Calculated properties

Ti3AlC (R-3m, #166), substitutional Re impurity at the Al site, on 1 of 7 sublattice sites by MN15-L => DOS near E_F (about ±0.4 eV) 0.514 states/eV per atom
(100)-oriented SrCa2Cu9 surface (C2/m, #12), thickness t = 4.2 Å by hybrid DFT (HSE06) => computed E_g 0.00 eV
B2 RhIn, substitutional Mg impurity at the In site, on 1 of 16 sublattice sites by r²SCAN+SOC => DOS near E_F (about ±0.4 eV) 0.438 states/eV per atom
cubic CsCdCl3 (Pm-3m), neutral Cs vacancy, 35-atom cell by hybrid DFT (HSE06) (remark: doubtful) => total magnetic moment per cell 0.250 μ_B, largest single-site spin moment (m_max) 0.010 μ_B
Ti2MoAu (Fm-3m), neutral Au vacancy, 32-atom cell, from the pure elements by MACE-MPA-0 (machine-learned potential) => formation enthalpy 2.51 eV
Co12CuPd3 (P-6m2, #187) by DFT (PBEsol) => DOS near E_F (about ±0.4 eV) 0.982 states/eV per atom, spin polarization near the Fermi level -57.03 %, largest single-site spin moment (m_max) 1.668 μ_B, formation energy referenced to the P-6m2 phases of Co3Cu and Co3Pd -8.357 meV per atom
CuSnAsS4 (Imma), neutral Cu-on-Sn antisite, 28-atom cell by hybrid DFT (HSE06) => computed widest band gap in the vicinity of the Fermi level 0.238 eV, computed energy gap between occupied and unoccupied states 0.000 eV, total magnetic moment per cell 3 μ_B, largest single-site spin moment (m_max) 0.515 μ_B
(100)-oriented YMn2PN surface (Cmcm, #63), thickness t = 5.4 Å by r²SCAN+rVV10 => DOS near E_F (about ±0.2 eV) 0.524 states/eV per atom, spin polarization near the Fermi level -3.43 %, largest single-site spin moment (m_max) 3.099 μ_B
Ba2YZrO6 (C2/m, #12), substitutional S impurity at the O site (5-fold site), on 1 of 18 sublattice sites by SevenNet-0 (machine-learned potential) => substitution energy E_sub 2.38 eV
YScInAl (F-43m), neutral Sc vacancy, 32-atom cell, from the pure elements by hybrid DFT (HSE06) (remark: doubtful: it includes the strain energy of another functional's geometry) => formation enthalpy 1.42 eV
La3Co2Si2N3 (I4/mmm), (100) surface, 3.8 Å film by DFT (r2SCAN) => E_vac − E_F 2.40 eV
AgGeAsO5 (C2/c, #15), neutral As-site vacancy, 32-atom supercell, referenced to the pure elements by DFT (PBEsol) (remark: doubtful: the cell isn't fully relaxed) => formation enthalpy 6.77 eV